DFT results

Task: estimate the HSE06 on r2SCAN geometries result for a Ga atom (bonded to 5 O; 3.90 Å from the defect) at an O vacancy (charge +2; the missing O was bonded to 3 Ga; nearest metals Ga at 2.0 Å, Ga at 2.1 Å, Ga at 2.2 Å, Zn at 2.7 Å and Zn at 3.1 Å) in amorphous In-Ga-Zn oxide (In:Ga:Zn = 1:2:1) (remark: such values missed their lab check; a learned potential made the glass).
Answer: C_Q(⁷¹Ga) 18.8 MHz

Q: What does transition-state theory on rev-vdW-DF2//r2SCAN+rVV10 give for the reaction MoO2(acac)2 → C10H13MoO6* + H* (by C-H scission; MoO2(acac)2 = bis(acetylacetonato)dioxomolybdenum) at a full inhibitor layer of acetic acid (bound by AcOH → C2H3O* + O* + ½ H2; 3.9 per nm²), less one molecule per cell, on bare Mo(110) slab (1.54 nm² cell, gas at 10 Pa) (remark: not checked against measurements; assumes that the H is carried off; no path to this product was searched; with estimated vibrations)?
A: The base-10 logarithm of the per-site net rate in s⁻¹ at 150 °C, assuming no competing reactions is 0.3, the base-10 logarithm of the per-site net rate in s⁻¹ at 250 °C, assuming no competing reactions is 2.7 and the base-10 logarithm of the per-site net rate in s⁻¹ at 350 °C, assuming no competing reactions is 3.9.

Task: estimate the TASK on r2SCAN geometries result for cubic In$_2$O$_3$ (space group Ia-3) in which Cl replaces 2.08% of the O atoms (9.5×10²⁰ cm⁻³) (periodic array of neutral dopants, at the undoped r2SCAN lattice, no spin-orbit coupling) (remark: not checked against measurements).
Answer: Fermi level position with respect to the conduction band edge (E$_F$ − E$_c$) 1.106 eV

Q: What does r2SCAN with semicore states give for an O atom (bonded to 1 In, 1 Ga and 1 Zn at 1.82 to 2.05 Å) in a-In–Ga–Zn–O with cation ratio In:Ga:Zn = 2:1:3 (defect-free, quenched sample 1) (remark: such values missed their lab check; a learned potential made the glass)?
A: The NQCC C_Q for ¹⁷O is 4.64 MHz.

Task: estimate the r²SCAN result for a substitutional zinc dopant neighboring a substitutional nitrogen dopant in c-Si (charge -1, C3v symmetry, local vibrational mode: the only one, 2-fold degenerate).
Answer: mode kinetic energy fraction on the defect N 0.78, largest single-atom fractional contribution to the mode kinetic energy among the 3 Si neighbors 1.86 Å away from the N of the defect 0.07, fraction of the mode's kinetic energy on a Si atom 1.86 Å from the defect's N atom (2nd largest fraction among 3 such atoms) 0.07 and kinetic energy fraction of the mode localised on the 3rd largest contributor of the 3 Si neighbours at 1.86 Å from the defect N 0.07

Task: estimate the transition-state theory on r2SCAN+rVV10 result for the reaction Hf(NEtMe)4 → C12H31HfN4* + H* (by C-H scission; Hf(NEtMe)4 = tetrakis(ethylmethylamido)hafnium) at a full inhibitor layer of butanal (bound by butanal → C4H7O* + ½ H2; 3.8 per nm²) on bare Ru(0001) (1.57 nm² cell, gas at 10 Pa) (remark: not checked against measurements; an unconfirmed saddle; assumes that the H is carried off; the inhibitors move aside, over an unknown barrier; with estimated vibrations).
Answer: base-10 logarithm of the per-site net rate in s⁻¹ at 150 °C, assuming no competing reactions -10.4, base-10 logarithm of the per-site net rate in s⁻¹ at 250 °C, assuming no competing reactions -9.7 and base-10 logarithm of the per-site net rate in s⁻¹ at 350 °C, assuming no competing reactions -9.2

Task: estimate the optB88-vdW//r2SCAN+rVV10 result for the reaction MoF6 → MoF5* + F* at a full inhibitor layer of (dimethylamino)trimethylsilane (bound by SiMe3(NMe2) + H* → SiC3H9* + C2H7N; 2.8 per nm²) on a-SiO$_2$ slab with 4.1 surface OH per nm² (1.45 nm² cell) (remark: not checked against measurements; from a constrained structure, not a true saddle; includes a rearrangement of the surface; one patch of a glass that a learned potential made; the slab has a lower form).
Answer: energy of the transition state with respect to the separated reactants 0.63 eV and ΔE‡ (from the adsorbed state) 1.07 eV

Q: What does rev-vdW-DF2//r2SCAN+rVV10 give for the reaction C2H3O2* + H2O → AcOH + OH* at a full inhibitor layer of acetic acid (bound by AcOH + OH* → C2H3O2* + H2O; 3.9 per nm²) on a-Ta$_2$O$_5$ slab with 4.7 surface OH per nm² (1.27 nm² cell) (remark: r2SCAN+rVV10 missed its lab check on layers' densities and losses; includes a rearrangement of the surface; one patch of a glass that a learned potential made; the reference surface relaxed to a lower form; the slab has a lower form)?
A: The ΔE‡ (from the adsorbed state) is 0.16 eV.

Task: estimate the ωB97M-V//r2SCAN+rVV10 result for AlCl3 adsorbed on Ge(100)-(2×1), with one H on each dimer atom (coverage 0.78 per nm², intact) (remark: not checked against measurements; counts from the monomer, though the vapour can be largely dimers).
Answer: adsorption energy (negative if bound) -0.91 eV

Task: estimate the rev-vdW-DF2//r2SCAN+rVV10 result for initially bare Al(110), after adsorbing 2.2 I per nm² (0.90 nm² cell) (remark: r2SCAN+rVV10 missed its lab check on level shifts).
Answer: E$_{vac}$ − E$_F$ 4.46 eV and change in surface work function compared with the surface before modification 0.20 eV

Task: estimate the CCSD(T)//PBE0-D3(BJ) result for the gas-phase reaction Cd(NH2)2 → Cd(NH2) + NH2 (remark: not checked against measurements).
Answer: bond dissociation enthalpy at 298 K 289.7 kJ mol⁻¹

Q: What does DD-r2SCAN give for F on O's site next to W on Hf's site in HfZrO4 (Pc) (an ordered alloy, in its lowest form at each charge) (remark: the supercell may bias an open shell's anisotropy; not checked against measurements)?
A: The P$_{min}$ (q = +1, E$_F$ at VBM), lowest principal value of the elastic dipole tensor P$_{ij}$ (P > 0 for expansion) is -6.8 eV, the intermediate principal double-force moment of the defect (elastic dipole, positive = expansive), charge +1, Fermi level at the top of the valence band is -1.7 eV and the P$_1$ in the +1 charge state for E$_F$ = E$_v$ (elastic dipole principal values ordered P$_1$ ≥ P$_2$ ≥ P$_3$, positive for dilatation of the crystal) is 0.1 eV.